DFT results

## Cd2 Te3 Zn1(010) surface (Cc), film thickness 6.7 Å
vdW-DF2 results
electron affinity: 4.24 eV

## KNa2Sb (Fm-3m), (110) surface, 5.4 Å film
rev-vdW-DF2 results
electron affinity: 2.59 eV
experimental value: KNa2Sb (Fm-3m): electron affinity 1 eV

## InAlCl6 (C2), sheet, 3 layers
OFR2 results
electron affinity: 3.79 eV

## Nb1 O4 Rh1(001) surface (P2/c), film thickness 12.8 Å
BLYP results
electron affinity: 5.39 eV

## As1 Ba2 Bi1 Cd1(110) surface (Cmc21), film thickness 9.1 Å
LDA results
electron affinity: 1.71 eV

## B2 N1 P1(100) surface (P-4m2), film thickness 13.0 Å
PBEsol results
electron affinity: 4.87 eV

## Ag1 O6 V2(100) surface (P-1), film thickness 3.5 Å
r²SCAN results
electron affinity: 6.40 eV

## Mg1 Mo1 O6 Te1, Ta_Mo in a sheet, 1/4 substitution
HSE06 results
electron affinity: 7.51 eV

## Cd4 Mg1 O5(110) surface (I4/mmm), film thickness 9.3 Å
HSE03 results
electron affinity: 4.05 eV

## At1 Co1 O6 Ra1(11-20) surface (P312), film thickness 5.2 Å
PBEsol results
electron affinity: 4.99 eV

## Ba1 Si1 Te3(100) surface (P-1), film thickness 5.6 Å
r²SCAN results
electron affinity: 3.53 eV

## gallium orthotantalate(110) surface (C2/m), film thickness 10.8 Å
HSE06 results
electron affinity: 2.71 eV

## Cl6 Cs2 Mn1 Tl1, (110) slab, thickness ≈ 8 Å, indices referred to the ordered cell
PBEsol results
electron affinity: 5.21 eV

## Hf3 S4 Se6 Zr2 (Cm), 2D sheet, 1 layer thick
sX-LDA results
remark: doubtful
electron affinity: 5.38 eV

## RbNa2Bi (Pmmn), (010) surface, 10.8 Å film
HISS results
electron affinity: 2.30 eV

## Be1 Na1 P1(11-20) surface (P63/mmc), film thickness 3.7 Å
HSE06 results
electron affinity: 1.70 eV

## Cu2 S4 Tl2 Zr1(010) surface (C2/m), film thickness 5.6 Å
LDA results
electron affinity: 3.76 eV

## In1 Sb5 Te9 (Cm), 2D sheet, 2 layers thick
r2SCAN+D3(BJ) results
remark: doubtful
electron affinity: 4.68 eV

## Cu2InGaSe2Te2 (C2), (100) surface, 14.7 Å film
HISS+SOC results
electron affinity: 3.59 eV

## MgC2 (P42/mnm), (110) surface, 5.5 Å film
HISS results
electron affinity: 2.61 eV

## CdHg2Se2Te (Cmc21), (100) surface, 13.2 Å film
PBEsol results
electron affinity: 4.65 eV

## strontium trisulfide(100) surface (P-421m), film thickness 13.3 Å
PBEsol results
electron affinity: 4.03 eV

## Ag1 Cd1 In1 S3(010) surface (Cm), film thickness 6.1 Å
LDA results
electron affinity: 4.70 eV

## As2 Ca1 Sr1 Zn1(110) surface (Cmc21), film thickness 8.2 Å
r²SCAN results
electron affinity: 1.85 eV

## germanium diarsenide, Ge_As^× (site 4 of 4) in a sheet, 48 atoms per supercell
HSE06 results
electron affinity: 4.69 eV

## Al2 Ge2 O7(001) surface (C2/c), film thickness 13.7 Å
SCAN results
electron affinity: 4.22 eV

## Ba1 P1 Zn1, (010) slab, ~12 Å thick, indexed on the ordered crystal's axes, outermost Zn replaced by Cd
r²SCAN results
electron affinity: 2.68 eV

## rhombohedral Bi2Te3 (R-3m), sheet, 2 layers
HSE06 results
electron affinity: 4.37 eV
experimental value: Bi2Te3 (R-3m): electron affinity 5.2 eV

## F6 Ga1 Ni1 Tl1(11-20) surface (P312), film thickness 7.8 Å
r2SCAN+rVV10 results
electron affinity: 4.17 eV

## Mg1 O6 Ti3(11-20) surface (R-3), film thickness 7.7 Å
PBEsol results
electron affinity: 3.93 eV

## Hf1 S8 Ti1 Zr2, 2D sheet
vdW-DF2 results
electron affinity: 5.89 eV

## Au1 C2 Cs1(110) surface (P4/mmm), film thickness 16.7 Å
r2SCAN+rVV10+SOC results
electron affinity: 2.91 eV